Computed values

According to vdW-DF-cx, Ca3Bi2Sb [P63/mcm] has a theoretical band gap of 0.00 eV. At the PBEsol level, monoclinic ordered Sn0.5Ge0.5TeS [C2, #5] shows a density of 4.637 g/cm³, a mean distance to the nearest neighbour of 2.393 Å, a lattice constant a of 8.408 Å, a lattice constant b of 10.18 Å, a lattice constant c of 5.746 Å and a β of the conventional cell of 131.9 °. According to r2SCAN+SOC, Ti substituting for Ta in Ta2Nb2Ru [I4/mmm] (1 in 10) has a density of states within about 0.4 eV of the Fermi level of 0.643 states/eV per atom. According to HSE06, monoclinic Sn3Ge3Si [Cm, #8] has a formation energy of 0.07 eV per atom.